| formula | symmetry | system | theory | remark | result |
|---|---|---|---|---|---|
| monoclinic HfO2 | - | indium–lutetium defect pair (In(Hf)–Lu(Hf)), charge -1, spin 1/2, about C1 symmetry, nucleus: In with 7 O at 2.11 to 2.38 Å, part of the defect, 2.28 Å from the atom with the most spin | DD-PBE0 on HSE06 geometries | this charge is never the stable one; the isotropic part lacks core polarization | ¹¹⁵In isotropic hyperfine constant -54.9 MHz; anisotropic ¹¹⁵In hyperfine interaction constant b (A∥ = a + 2b) -1.10 MHz |
| ordered Hf0.5Zr0.5O2 | Pc | titanium–hydrogen defect pair (Ti(Hf)–H(i)), polar orthorhombic phase, Hf and Zr in alternate (001) planes, charge 0, spin 1/2, about C1 symmetry, nucleus: O with 1 Hf at 2.03 Å, 1 Zr at 2.12 Å, 1 H at 2.14 Å and 1 Ti at 2.15 Å, 2.15 Å from the atom with the most spin | r²SCAN on HSE06 geometries | in a test radical the isotropic part was over 25% off the all-electron value | isotropic hyperfine parameter a for ¹⁷O 0.34 MHz; anisotropic part b of the ¹⁷O hyperfine interaction (A∥ = a_iso + 2b) -1.28 MHz |
| elementary step RuCl(CO)2* → RuCl(CO)* + CO* on RuAl(110) with mixed Al/Ru termination | - | - | r²SCAN+rVV10//rev-vdW-DF2 | this method puts whole depositions too far uphill; the slab's lower magnetic state isn't used | ΔrE for separately adsorbed species -0.02 eV |
| abstraction WO2Cl2(g) + SiCl3(g) → WO2Cl(g) + SiCl4(g) | - | - | PBE0-D3(BJ)//ωB97X-D3(BJ) | the same calculation in ωB97M-V missed its lab check on transition metals' reaction enthalpies; strong spin-orbit coupling is left out | H(products) − H(reactants) at 298 K -1.7 kJ/mol |
| hydroxylated cubic bixbyite In2O3(111) at a bridging OH coverage of 3.4 per nm² | - | band of the In-O stretch of O bonded to In and Mo (mixed with the Mo-Cl stretch of Cl bonded to Mo; one mode per cell) at the reacting site after the step O-H* + MoO2Cl2 → O-MoO2Cl* + HCl, 1.8 nm² cell | PBEsol | the product may have lower forms | d_avg of the bonds involved in the stretching mode 2.320 Å |
| pristine Ru(0001) | - | band of the rock of CH2 bonded to C and Zn (one mode per cell) at the reacting site after the step ZnEt2 → ZnEt* + Et*, 1.0 nm² cell | r²SCAN+rVV10 | the product may have lower forms | assigned motion's contribution to the vibrational band 74 % |
| O vacancy with 2 H atoms added near the interface between HfO2 and Ge(001) | - | 0.4 Å into the amorphous HfO2 from interface 1, the upper (001) face of Ge against HfO2 | HSE06 | one site in one model; the passivant doesn't stay bonded at the defect; not checked against measurements | Eb(2 H), free-atom reference, positive if bound, EF at EV(Ge) 6.73 eV; energy gained on binding 2 isolated hydrogen atoms, Fermi level at mid-gap of Ge 6.07 eV |
| α-SnO | - | fluorine–sodium defect pair (F(O)–Na(Sn)), charge 0, atom: O with 3 Sn at 2.14 to 2.16 Å and 1 Na at 2.27 Å, 2.3 Å from the defect | PBEsol ΔSCF on r²SCAN geometries | such values missed their lab check | O 1s core-level binding energy shift from the defect-free crystal -0.31 eV |
| a bilayer of SnSSe (Se-Sn-S from the bottom) on GaSe with its upper layer shifted 5/12 of the cell's long diagonal from AbbA AcB stacking | - | sites lettered from the bottom, anions in capitals, strained to a common lattice, AbbA BaC is at 1/3 | r²SCAN+rVV10 | not checked against measurements | ΔE_stack w.r.t. AbbA BaC 8.22 meV per unit cell; d_int (distance between the layers' facing atomic planes) 3.318 Å; electrostatic potential jump from the vacuum below to the vacuum above -352.1 mV |
| bare zinc-blende ZnS(110) | - | surface Zn atom (bonded to 3 S, and to O of the adsorbate; 0.3 Å below the adsorbate-free surface's top heavy atom) beside intact adsorbed MeOH, coverage 0.82 per nm² | r²SCAN+rVV10 | - | distance from Zn to its nearest bonded S neighbour 2.29 Å; length of the longest zinc–sulfur bond 2.32 Å; length of the Zn-O bond to the adsorbed species 2.08 Å |
| amorphous oxide of In and Ga in the atomic ratio 2:1 | - | O atom (bonded to 2 In and 1 Ga at 1.87 to 2.19 Å), defect-free, quenched sample 3 | HSE06 on r²SCAN geometries | such values missed their lab check; a learned potential made the glass | ¹⁷O quadrupolar coupling constant C_Q 3.66 MHz |
| amorphous In-Ga-Zn oxide (In:Ga:Zn = 1:1:2) | - | O atom (neighbours Ga at 1.84 Å (which has 4 O), Zn at 1.89 Å (4 O), In at 2.12 Å (5 O); 2.64 Å from the defect) at interstitial H (charge -1; as H on metal; nearest metals Zn at 1.7 Å, In at 2.0 Å, In at 2.8 Å, Zn at 3.1 Å and Ga at 3.4 Å) | LAK ΔSCF on r²SCAN geometries | not checked against measurements; a learned potential made the glass; usually not the lowest form at this charge; without the cell's charged background, about 0.2 eV higher per unit of positive charge | O 1s BE shift vs. mean O BE of the defect-free film -0.40 eV |